Computed values

Within LDA, Ta4V3 in P6/mmm is found to have an average volume per atom of 15.5 Å³/atom.

the barium cobalt oxide BaCo2O6 in No. 162 was studied in PBEsol, where its formation enthalpy equals -1.34 eV/atom.

the potassium silver antimonide K2AgSb in No. 63 was studied in r2SCAN, where its longest Sb–X distance (X = first-shell neighbor) equals 2.702 Å.

Within HSE06, BaCaIrAgN in No. 74 (-1% biaxial strain in the (001) plane) is found to have an average volume per atom of 22.3 Å³/atom.

Within r2SCAN, Cu2CdPbS2Se2 in C2 (on the lattice of Cu2CdGeS2Se2) (remark: without LO-TO splitting) is found to have a highest optical phonon frequency at Γ of 335 1/cm.

intermetallic W2Ir3Zn in No. 123 was studied in PBEsol, where its ρλ figure of merit for basal-plane transport equals 7.652 10⁻¹⁶ Ω m², its product of resistivity and electron mean free path along the c direction equals 12.22 10⁻¹⁶ Ω m², its Poisson's ratio (Hill) equals 0.271, its polycrystalline longitudinal sound velocity equals 5.140 km s⁻¹, its S-wave velocity of the polycrystalline material equals 2.880 km s⁻¹ and its θD^el equals 392.8 K.

Mg3Zn3S4Te2 in P3m1 was studied in TASK, where its electron effective mass equals 0.28 m₀.

ordered Hf0.5Zr1.5NbN3 in No. 187 was studied in PBEsol, where its lowest zone-centre optic mode frequency (negative when imaginary) equals 71.34 1/cm, its phonon-limited basal-plane resistivity at 300 K equals 60.86 micro-ohm cm, its phonon-limited resistivity along the c axis at 300 K equals 21.20 micro-ohm cm, its λe-ph equals 0.425 and its electron MFP at 300 K equals 4.502 nm.

Within MN15-L, L12 TiCo3 in No. 221 (-3.6% biaxial strain in the (111) plane, other dimensions held) (remark: doubtful) is found to have a density of electronic states g(E) within roughly 0.2 eV on either side of the Fermi level of 0.785 states/eV per atom, a mean Fermi speed of 3.057 10⁵ m/s, a spin polarisation near the Fermi level of -87.67 % and a largest atomic spin magnetic moment of 1.378 Bohr magnetons.

the yttrium silver selenide YAgSe2 in No. 156 was studied in PET-OMAD-S (machine-learned potential), where its formation enthalpy equals -1.20 eV/atom.

Within r²SCAN+SOC, HgPb3Se3Te in No. 160 is found to have an average volume per atom of 32.4 Å³/atom.

the yttrium selenide Y2Se3 in No. 166 was studied in TPSSh, where its calculated smallest direct gap equals 3.033 eV.

ordered Zr0.5Ti0.5O2 in No. 5 (+3% biaxial strain in the (001) plane, other dimensions held) was studied in r2SCAN, where its strain energy per atom equals 23.22 meV atom⁻¹ and its avg. in-plane stress (+ = tension) equals 8.720 GPa.

Within r2SCAN, intermetallic Ba2Cu in No. 38 is found to have a mass density of 4.324 g/cm^3, a mean nearest-neighbor separation of 3.348 Å, a unit cell dimension a of 5.031 Å, a unit-cell parameter b of 4.240 Å, a unit-cell parameter c of 12.18 Å and a ⟨dNN⟩ (Cu site, 7-fold coordination) of 3.359 Å.

Within GLLB-SC, Ruddlesden-Popper Ba2SnO4 in No. 139 (+1.5% shear strain between [001] and [100]) is found to have a calculated bandgap of 5.33 eV.

FePt2Mn in C2/m was studied in r2SCAN, where its average volume per atom equals 14.5 Å³/atom.

Within HSE06, MgCu4Tl in F-43m is found to have a lowest zone-centre optic mode frequency (negative when imaginary) of 81.35 1/cm.

CsBaCO3F in No. 187 was studied in r2SCAN, where its static dielectric constant ε0 equals 8.1.

MgTe in R-3m was studied in LDA (remark: without LO-TO splitting), where its highest optical phonon frequency at Γ equals 268 1/cm.

the titanium tungsten silicide TiWSi2 in No. 31 was studied in r2SCAN, where its λe-ph equals 0.316 and its electron MFP at 300 K equals 5.157 nm.

Within r2SCAN, Sc5Ga3N8 in Immm (remark: doubtful) is found to have an electron effective mass of 0.35 m₀.

the hafnium zirconium carbide HfZr2C3 in No. 156 (+1.6% biaxial strain in the (0001) plane) was studied in SevenNet-l3i5 (machine-learned potential), where its average volume per atom equals 16.7 Å³/atom.

intermetallic TiTaMo2 in No. 47 was studied in MS-PBEl, where its density of electronic states g(E) within roughly 0.2 eV on either side of the Fermi level equals 1.146 states/eV per atom and its mean Fermi speed equals 4.666 10⁵ m/s.

Within PBEsol+SOC, LaAuCu2 in R3m is found to have a density of electronic states g(E) within roughly 0.2 eV on either side of the Fermi level of 0.619 states/eV per atom.

Within LDA, CuAu-I-type MnPd (-0.75% uniaxial strain along [110]) is found to have a density of electronic states g(E) within roughly 0.4 eV on either side of the Fermi level of 0.645 states/eV per atom, a largest atomic spin magnetic moment of 3.469 Bohr magnetons, a strain energy per atom of 0.529 meV atom⁻¹ and a uniaxial normal stress (compression negative) of -1.558 GPa. When unstrained MnPd (CuAuI type, P4/mmm) is measured, the ordered moment is 4.4 μB (for Mn, 298 K, neutron diffraction).

Te2Se in No. 160 (+1.2% biaxial strain in the (0001) plane) was studied in r²SCAN+D3(BJ), where its average volume per atom equals 31.2 Å³/atom.

TiGaB in P-6m2 (+1% biaxial strain in the (0001) plane) was studied in optB88-vdW, where its lowest zone-centre optic mode frequency (negative when imaginary) equals 73.52 1/cm.

Within HSE06, B2 VRu in Pm-3m (-2% biaxial strain in the (111) plane) is found to have a density of electronic states g(E) within roughly 0.2 eV on either side of the Fermi level of 1.148 states/eV per atom, a mean Fermi speed of 4.128 10⁵ m/s, a strain energy per atom of 10.59 meV atom⁻¹ and an avg. in-plane stress (+ = tension) of -7.882 GPa.

Within optB88-vdW, Cs2LiInF6 in P-3m1 is found to have an average volume per atom of 18.1 Å³/atom.

the magnesium cobalt phosphide MgCo6P4 in No. 187 was studied in PET-OMat-S (machine-learned potential), where its formation enthalpy equals -0.65 eV/atom.

intermetallic PtNi4Al5 in No. 123 was studied in HSE06, where its average volume per atom equals 12.3 Å³/atom.

Sc2SiGeSe6 in R3 (-4.5% biaxial strain in the (0001) plane) was studied in r²SCAN+D3(BJ), where its relative change in the (0001) interplanar spacing equals 2.772 %.